Simulation summary

With DFT-r2SCAN, we obtain for the (130) surface of RbAlSiTe4 (space group I222) a γ_surf of 0.16 J/m².

With r²SCAN+rVV10, we obtain for Bi1 C1 (space group P-3) a total magnetic moment per atom of 0.00 μB per atom.